{"formula": "Ni10Sn5P3", "sg": "P-1", "xc": "r2SCAN", "Ni 3d contribution to N(E_F) in states per eV per Ni atom": 0.40, "Sn 5s contribution to N(E_F) in states per eV per Sn atom": 0.062, "Sn 5p contribution to N(E_F) in states per eV per Sn atom": 0.28, "P 3p contribution to N(E_F) in states per eV per P atom": 0.27}
{"formula": "AgAu6Zn5", "sg": "Cmmm", "xc": "r2SCAN", "mean Ag Bader volume [Å3]": 15.4, "mean Au Bader volume [Å3]": 19.9, "mean Zn Bader volume [Å3]": 11.4}